{"formula": "B2TaNbO8", "sg": "I-4m2", "xc": "HSEsol", "remark": "doubtful: it includes the strain energy of another functional's geometry", "energy of mixing from BNbO4 and BTaO4 in the I41/amd structure [meV/atom]": -0.178}